{"formula": "BePb4SSe4", "sg": "R3m", "xc": "MN15", "calculated electronic band gap [eV]": 2.15}
{"formula": "La4Hg3Ga", "sg": "R-3m", "xc": "HSE06", "calculated electronic band gap [eV]": 0.00}
{"formula": "LaSbO4", "sg": "C2/c", "case": "on the lattice of LaBiO4", "xc": "DD-r2SCANH", "calculated minimum direct energy gap [eV]": 4.854}
{"formula": "Au4In7Sb", "sg": "P-43m", "xc": "HSE06", "calculated electronic band gap [eV]": 0.00}